Q: What does PBEsol give for the asymmetric 45.0° grain boundary (4 -4 1)/(-1 -14 10) (Σ99) in CsCl-type RuAl (remark: not checked against measurements)?
A: The excess energy of the grain boundary per unit area is 1.79 J m-2.

Q: What does RPBE give for the Σ33(225) STGB with tilt axis [1-10] in face-centred cubic Cu (remark: the same calculation in r2SCAN missed its lab check; may depend on the cell's size)?
A: The excess energy of the grain boundary per unit area is 0.480 J m-2.

Q: What does RPBE give for the Σ37 (743)[-111] symmetric tilt grain boundary in bcc Mo (remark: the same calculation in r2SCAN missed its lab check; may depend on the cell's size)?
A: The excess energy of the grain boundary per unit area is 1.426 J m-2.

Q: What does PBEsol give for the asymmetric 48.6° grain boundary (2 -5 0)/(-14 -1 8) (Σ87) in fcc Rh (remark: not checked against measurements)?
A: The excess energy of the grain boundary per unit area is 1.87 J m-2.

Q: What does RPBE give for the (541) symmetric tilt boundary in a Σ21 [-111] bicrystal of fcc Ir (remark: the same calculation in r2SCAN missed its lab check)?
A: The excess energy of the grain boundary per unit area is 1.722 J m-2.

Q: What does RPBE give for the Σ15 (5-12)[11-2] symmetric tilt grain boundary in fcc Al (remark: the same calculation in r2SCAN missed its lab check)?
A: The excess energy of the grain boundary per unit area is 0.466 J m-2.

Task: estimate the RPBE result for the (313) twin boundary in C54-phase TiSi2 (with a the shortest axis and c the longest) (remark: not checked against measurements).
Answer: excess energy of the grain boundary per unit area 1.258 J m-2

Q: What does r²SCAN give for the Σ33 (225)[1-10] symmetric tilt grain boundary in bcc Ta (remark: this method missed its lab check; may depend on the cell's size)?
A: The excess energy of the grain boundary per unit area is 1.021 J m-2 and the excess volume per area, ΔV/A is 0.21 Å.

Task: estimate the RPBE result for the asymmetric 33.6° grain boundary (-2 -13 5)/(-3 -3 2) (Σ33) in fcc Ag (remark: not checked against measurements; sensitive to the k-points).
Answer: excess energy of the grain boundary per unit area 0.48 J m-2

Q: What does PBEsol give for the (32-54) TB in WC-type TaN (remark: not checked against measurements)?
A: The excess energy of the grain boundary per unit area is 3.212 J m-2.

Q: What does PBEsol give for the Σ25 (430)[001] symmetric tilt grain boundary in CsCl-type IrAl (remark: not checked against measurements; a lower structure may exist; may depend on the cell's size)?
A: The excess energy of the grain boundary per unit area is 1.354 J m-2.

Q: What does PBEsol give for the asymmetric 22.6° grain boundary (13 -11 3)/(7 13 -9) (Σ13) in fluorite NiSi2 (remark: not checked against measurements)?
A: The excess energy of the grain boundary per unit area is 0.97 J m-2.